Task: estimate the rev-vdW-DF2 result for TaWTe<sub>4</sub> (No. 187).
Answer: electronic density of states near the Fermi level (within about 0.4 eV) 0.449 states/eV per atom

Q: What does DFT (r2SCAN) give for a germanium-on-antimony substitution (GeSb) (site 2 of 2) in In<sub>3</sub>PSb<sub>2</sub> (No. 156) (dopant: Ge, 25%)?
A: The electronic density of states near the Fermi level (within about 0.4 eV) is 0.210 states/eV per atom.

Task: estimate the DFT (r2SCAN) result for a nickel substitutional (NiPt) in Pt (dopant: Ni, 3.7%).
Answer: electronic density of states near the Fermi level (within about 0.4 eV) 1.523 states/eV per atom

Q: What does DFT (LDA) give for GaAlNAs (No. 156)?
A: The electronic density of states near the Fermi level (within about 0.4 eV) is 0.148 states/eV per atom.

Q: What does optB88-vdW give for a selenium-on-sulfur substitution (SeS) in rock-salt LaS (dopant: Se, 3.7%)?
A: The electronic density of states near the Fermi level (within about 0.4 eV) is 0.491 states/eV per atom.

Task: estimate the WC result for Cr3Si-type Nb<sub>3</sub>Al.
Answer: electronic density of states near the Fermi level (within about 0.4 eV) 1.308 states/eV per atom

Q: What does DFT-PBEsol give for a neutral vacant hafnium site (VHf) in HfZr<sub>2</sub>TiN<sub>4</sub> (No. 160) (32-site supercell)?
A: The electronic density of states near the Fermi level (within about 0.4 eV) is 0.312 states/eV per atom.

Task: estimate the DFT (r2SCAN) result for δ′-Ti<sub>2</sub>N (No. 141).
Answer: electronic density of states near the Fermi level (within about 0.4 eV) 0.452 states/eV per atom

Task: estimate the DFT-PBE result for Nb3V (Fm-3m).
Answer: electronic density of states near the Fermi level (within about 0.4 eV) 1.496 states/eV per atom, highest zone-center phonon frequency of the computed cell 223.1 cm⁻¹, direction-averaged Drude plasma frequency 7.890 eV, direction-averaged ρλ 4.255 10⁻¹⁶ Ω m² and mixing energy relative to V and Nb in the Im-3m structure 47.34 meV per atom

Q: What does DFT-PBE give for Cr<sub>2</sub>FeRuN (No. 123) (remark: doubtful)?
A: The electronic density of states near the Fermi level (within about 0.4 eV) is 1.133 states/eV per atom.

Q: What does WC give for the neutral oxygen interstitial (O<sub>i</sub>) in rock-salt ZrN (32-site supercell)?
A: The electronic density of states near the Fermi level (within about 0.4 eV) is 0.316 states/eV per atom.

Q: What does WC give for a phosphorus-on-carbon substitution (PC) in ZrNbCN (No. 123) (+3.6% biaxial strain in the (001) plane (indexed on the ordered cell), 1 in 8)?
A: The electronic density of states near the Fermi level (within about 0.4 eV) is 0.371 states/eV per atom.

Q: What does DFT (LDA) give for N substituting for O in α-SnO (P4/nmm) (1 in 16)?
A: The electronic density of states near the Fermi level (within about 0.4 eV) is 0.099 states/eV per atom.

Q: What does rev-vdW-DF2 give for PbTiSe3 (R3m)?
A: The electronic density of states near the Fermi level (within about 0.4 eV) is 0.455 states/eV per atom.

Q: What does optB88-vdW give for Si<sub>4</sub>C (No. 119)?
A: The electronic density of states near the Fermi level (within about 0.4 eV) is 0.086 states/eV per atom.

Task: estimate the DFT-PBE result for a neutral hafnium-on-titanium antisite defect (HfTi) in HfTi<sub>2</sub>N<sub>3</sub> (No. 164) (24-site supercell).
Answer: electronic density of states near the Fermi level (within about 0.4 eV) 0.367 states/eV per atom